DFT results

Formula  Case  Method  Remark  Result
the reaction MoOCl3* → MoCl3* + O* on Si-terminated hexagonal MoSi2(10-11)  -  harmonic transition-state theory on rev-vdW-DF2  this method missed its lab check on barriers; the surface itself rearranges  log10 of the forward rate constant in s⁻¹ (200 °C) 4.1; log10 of the forward rate constant in s⁻¹ (300 °C) 5.6; log10 of the forward rate constant in s⁻¹ (400 °C) 6.6; log10 of the backward rate constant in s⁻¹ (300 °C, per site at unit coverages) 4.2; log10 of the reaction probability per collision from the gas (300 °C) 0.0
dissociation of adsorbed NHN into adsorbed N<sub>2</sub> and H on Mo(321)  -  harmonic transition-state theory on optB88-vdW//rev-vdW-DF2  the same calculation in rev-vdW-DF2 missed its lab check on barriers  log10 of the forward rate constant in s⁻¹ (200 °C) 6.8; log10 of the forward rate constant in s⁻¹ (300 °C) 7.9; log10 of the forward rate constant in s⁻¹ (400 °C) 8.6; log10 of the backward rate constant in s⁻¹ (300 °C, per site at unit coverages) -1.1
decomposition of adsorbed Rh(PF<sub>3</sub>)<sub>2</sub> to adsorbed Rh(PF<sub>3</sub>) and adsorbed PF<sub>3</sub> on Al/Rh-terminated RhAl(110)  -  harmonic transition-state theory on optB88-vdW//rev-vdW-DF2  the same calculation in rev-vdW-DF2 missed its lab check on barriers; an earlier saddle may be higher  log10 of the forward rate constant in s⁻¹ (200 °C) 5.3; log10 of the forward rate constant in s⁻¹ (300 °C) 6.6; log10 of the forward rate constant in s⁻¹ (400 °C) 7.4; log10 of the backward rate constant in s⁻¹ (300 °C, per site at unit coverages) 7.1
bond scission in SiCl<sub>4</sub>* yielding SiCl<sub>3</sub>* + Cl* on Si-terminated HfSi(210) (axes chosen so that b < c < a)  -  harmonic transition-state theory on optB88-vdW//rev-vdW-DF2  the same calculation in rev-vdW-DF2 missed its lab check on barriers; the saddle is mainly another motion than the bond's breaking  log10 of the forward rate constant in s⁻¹ (200 °C) 9.8; log10 of the forward rate constant in s⁻¹ (300 °C) 10.3; log10 of the forward rate constant in s⁻¹ (400 °C) 10.6; log10 of the backward rate constant in s⁻¹ (300 °C, per site at unit coverages) -9.8; log10 of the reaction probability per collision from the gas (300 °C) -0.1
elementary step acacH* → acac* + H* on the (211) surface of rhodium  Hacac: acetylacetone (enol), acac: acetylacetonate  harmonic transition-state theory on RPBE//rev-vdW-DF2  -  log10 of the forward rate constant in s⁻¹ (200 °C) 5.1; log10 of the forward rate constant in s⁻¹ (300 °C) 6.6; log10 of the forward rate constant in s⁻¹ (400 °C) 7.6; log10 of the backward rate constant in s⁻¹ (300 °C, per site at unit coverages) 3.1; log10 of the reaction probability per collision from the gas (300 °C) -8.0
surface reaction Cu(CH<sub>3</sub>C(CH<sub>2</sub>)CH<sub>3</sub>)(ads) → Cu(ads) + CH<sub>3</sub>C(CH<sub>2</sub>)CH<sub>3</sub>(ads) on θ-CuAl<sub>2</sub>(001), Al-terminated  -  harmonic transition-state theory on RPBE//rev-vdW-DF2  the saddle has no imaginary mode on a rigid slab; the saddle is mainly another motion than the bond's breaking  log10 of the forward rate constant in s⁻¹ (200 °C) 2.2; log10 of the forward rate constant in s⁻¹ (300 °C) 3.8; log10 of the forward rate constant in s⁻¹ (400 °C) 5.0
reaction AlH2(N(CH3)2)* → AlH(N(CH3)2)* + H* on Al-terminated γ-TiAl(110)  -  harmonic transition-state theory on r2SCAN+rVV10//rev-vdW-DF2  the same calculation in rev-vdW-DF2 missed its lab check on barriers; the saddle is mainly another motion than the bond's breaking; the slab's lower magnetic state isn't used  log10 of the forward rate constant in s⁻¹ (200 °C) 11.5; log10 of the forward rate constant in s⁻¹ (300 °C) 11.8; log10 of the forward rate constant in s⁻¹ (400 °C) 11.9; log10 of the backward rate constant in s⁻¹ (300 °C, per site at unit coverages) 7.1; log10 of the reaction probability per collision from the gas (300 °C) 0.0
the reaction RuCl(CO)2* → Ru(CO)2* + Cl* on Ru(0001)  -  harmonic transition-state theory on r2SCAN+rVV10//rev-vdW-DF2  the same calculation in rev-vdW-DF2 missed its lab check on barriers  log10 of the forward rate constant in s⁻¹ (200 °C) 11.8; log10 of the forward rate constant in s⁻¹ (300 °C) 11.9; log10 of the forward rate constant in s⁻¹ (400 °C) 12.0; log10 of the backward rate constant in s⁻¹ (300 °C, per site at unit coverages) 7.4
reaction Ta(NH3)Cp(CO)2* → Ta(NH3)Cp(CO)* + CO* on N-terminated ε-TaN(10-11)  -  harmonic transition-state theory on r2SCAN+rVV10//rev-vdW-DF2  the same calculation in rev-vdW-DF2 missed its lab check on barriers; a bond is so stretched that an adsorbate may be little more than its pieces; a pose with a barely broken bond is lower; the barrier may be far too high, as the path may not begin at the reactant's lowest pose; an earlier saddle may be higher  log10 of the forward rate constant in s⁻¹ (200 °C) 9.2; log10 of the forward rate constant in s⁻¹ (300 °C) 9.8; log10 of the forward rate constant in s⁻¹ (400 °C) 10.2
dissociation of adsorbed CH<sub>2</sub>OH into adsorbed HCHO and H on Ir(111)  -  harmonic transition-state theory on r2SCAN+rVV10//rev-vdW-DF2  the same calculation in rev-vdW-DF2 missed its lab check on barriers  log10 of the forward rate constant in s⁻¹ (200 °C) 6.3; log10 of the forward rate constant in s⁻¹ (300 °C) 7.4; log10 of the forward rate constant in s⁻¹ (400 °C) 8.2; log10 of the backward rate constant in s⁻¹ (300 °C, per site at unit coverages) 6.3
SiCl<sub>2</sub>CH<sub>3</sub>* → CH<sub>3</sub>* + SiCl<sub>2</sub>* on TiSi<sub>2</sub>(021) (C49, Si-term., a < c < b)  -  harmonic transition-state theory on r2SCAN+rVV10//rev-vdW-DF2  the same calculation in rev-vdW-DF2 missed its lab check on barriers  log10 of the forward rate constant in s⁻¹ (200 °C) -2.2; log10 of the forward rate constant in s⁻¹ (300 °C) 0.4; log10 of the forward rate constant in s⁻¹ (400 °C) 2.2; log10 of the backward rate constant in s⁻¹ (300 °C, per site at unit coverages) -2.3
reaction Ni(acac)2* → Ni(acac)* + acac* on Ni/Si-terminated NiSi(111) precovered with 1.3 acac per nm²  1.54 nm² cell, acac: acetylacetonate  harmonic transition-state theory on r2SCAN+rVV10//rev-vdW-DF2  the same calculation in rev-vdW-DF2 missed its lab check on clean surfaces' barriers; the saddle has no imaginary mode on a rigid slab; may be too fast, as any rise to the separated fragments isn't counted; DFT didn't follow the whole path  log10 of the forward rate constant in s⁻¹ (200 °C) 9.6; log10 of the forward rate constant in s⁻¹ (300 °C) 10.0; log10 of the forward rate constant in s⁻¹ (400 °C) 10.4; log10 of the reaction probability per collision from the gas (300 °C, if the layer doesn't block it) 0.0
reaction Ru(dmbd)(CO)* → Ru(CO)* + dmbd* on Ru/Si-terminated CsCl-type RuSi(110)  dmbd: 2,3-dimethylbutadiene  harmonic transition-state theory on RPBE//rev-vdW-DF2  -  log10 of the forward rate constant in s⁻¹ (200 °C) -6.5; log10 of the forward rate constant in s⁻¹ (300 °C) -2.8; log10 of the forward rate constant in s⁻¹ (400 °C) -0.2; log10 of the backward rate constant in s⁻¹ (300 °C, per site at unit coverages) 9.4
surface dissociation step CH<sub>3</sub>NH* + * → CH<sub>2</sub>NH* + H* on Al/Co-terminated CoAl(110)  -  harmonic transition-state theory on rev-vdW-DF2  this method missed its lab check on barriers  log10 of the forward rate constant in s⁻¹ (200 °C) 9.1; log10 of the forward rate constant in s⁻¹ (300 °C) 9.7; log10 of the forward rate constant in s⁻¹ (400 °C) 10.2; log10 of the backward rate constant in s⁻¹ (300 °C, per site at unit coverages) 3.2
dissociation of adsorbed Ni(CO)<sub>2</sub> into adsorbed Ni(CO) and CO on the Si-terminated NiSi<sub>2</sub>(111) surface  -  harmonic transition-state theory on RPBE//rev-vdW-DF2  -  log10 of the forward rate constant in s⁻¹ (200 °C) 4.5; log10 of the forward rate constant in s⁻¹ (300 °C) 5.9; log10 of the forward rate constant in s⁻¹ (400 °C) 6.9; log10 of the backward rate constant in s⁻¹ (300 °C, per site at unit coverages) 9.2
surface reaction PH<sub>3</sub>* → PH<sub>2</sub>* + H* on the Ni-terminated δ-Ni<sub>2</sub>Si(100) surface (axes b < a < c)  -  harmonic transition-state theory on rev-vdW-DF2  this method missed its lab check on barriers  log10 of the forward rate constant in s⁻¹ (200 °C) 11.6; log10 of the forward rate constant in s⁻¹ (300 °C) 11.6; log10 of the forward rate constant in s⁻¹ (400 °C) 11.7; log10 of the backward rate constant in s⁻¹ (300 °C, per site at unit coverages) 8.5; log10 of the reaction probability per collision from the gas (300 °C) 0.0